Formula  System  Theory  Remark  Result
amorphous SiO2 surface with a coverage of 4.1 OH/nm²  etch step (*O)2SiF2 + CF4(g) → (*O)SiF3 + *OCF3 (CF4 breaking the Si-O back bond; once the site has reacted with 1 HF), Si site with initial bond lengths Si-F 1.57, 1.58 Å and Si-O 1.60, 1.61 Å, breaking the 1.61 Å bond, 1.45 nm² cell  r2SCAN+rVV10  one patch of a glass that a learned potential made; one site of one small amorphous model; the surface is metastable, as it has a lower form  zero-point contribution to the activation barrier measured from the adsorbed reactant -0.01 eV; ΔZPE (separated reactants → TS) 0.01 eV; ΔZPE_ads (before reaction) 0.02 eV; ZPE correction to the reaction energy (separated reactants → product) 0.01 eV
otherwise H-covered Si(001)-2×1 with rebonded SB steps  reaction CH3* + H* → CH4(g) (recombinative desorption) at two neighbouring rebonded atoms at a step's foot (Ge-CH3 and Ge-H), 4.73 nm² cell  r2SCAN+rVV10  -  ZPE contribution to the activation energy -0.10 eV
Si(110), with one F on each top Si atom  etch step (*Si)SiF3 → *SiF + SiF2(g) (SiF2 leaving; once the site has reacted with 2 F2), 1.25 nm² cell  r2SCAN+rVV10  -  zero-point correction to the activation barrier -0.05 eV
(0001) surface of β-Si3N4 covered by 6.0 NH2 and 6.0 NH per nm²  reaction N-H* + SiMe3(NEt2) → N-SiMe3* + HNEt2 (first ligand exchange), 1.50 nm² surface cell  r2SCAN+rVV10  -  ZPE contribution to the surface reaction barrier Ea, referenced to the adsorbed reactant -0.03 eV; ZPE(TS) − ZPE(separated reactants) -0.03 eV; ΔE_ZPE of adsorption, prior to reaction 0.00 eV; ΔE_ZPE of the overall reaction, from separated reactants to separated products 0.04 eV
clean Ge(001)-2×1  reaction SbH3(g) → SbH2* + H* (dissociative adsorption) at neighbouring atoms of two dimers in one row (bare Ge and bare Ge), 2.56 nm² cell  r2SCAN+rVV10  -  ZPE contribution to the surface reaction barrier Ea, referenced to the adsorbed reactant -0.08 eV; ZPE(TS) − ZPE(separated reactants) -0.03 eV; ΔE_ZPE of adsorption, prior to reaction 0.05 eV; zero-point energy correction to the reaction energy from the separated reactants to the product 0.06 eV